DFT results

Task: estimate the HSE result for CaZrSiGeO₇ (P1, #1) (-1.6% (001) biaxial strain).
Answer: longest Ca bond length in the first coordination shell 2.652 Å and strain along the (001) plane normal 1.332 %

Q: What does HSE give for CaPb₃Ge₂O₈ (C2, #5) ([010] axis strained uniaxially by -0.5%)?
A: The longest Ca bond length in the first coordination shell is 2.494 Å and the mean transverse strain ε_trans is 0.066 %.

Q: What does r²SCAN give for KCaNb2O6 (Cmmm)?
A: The longest Ca bond length in the first coordination shell is 2.940 Å.

Task: estimate the r²SCAN result for CaFeOTe (P2₁/m, #11) (-2% (001) biaxial strain).
Answer: longest Ca bond length in the first coordination shell 2.285 Å and strain along the (001) plane normal 0.631 %

Q: What does HSE give for Ca₂BiNbO₆ (C2/m, #12) ([010] axis strained uniaxially by -2%)?
A: The longest Ca bond length in the first coordination shell is 2.416 Å and the mean transverse strain ε_trans is 0.533 %.

Q: What does r²SCAN give for Ba₃Sr₂CaPd₃Ag₃ (C2, #5) (-2% (100) biaxial strain)?
A: The longest Ca bond length in the first coordination shell is 3.427 Å and the strain along the (100) plane normal is 1.541 %.

Task: estimate the r²SCAN result for Ca₄Bi₄O₈IBr₃ (Cm, #8) (-1.5% (010) biaxial strain).
Answer: longest Ca bond length in the first coordination shell 2.329 Å and strain along the (010) plane normal 0.668 %

Q: What does HSE give for Ca₃ScNSb₂ (Immm, #71)?
A: The longest Ca bond length in the first coordination shell is 2.577 Å.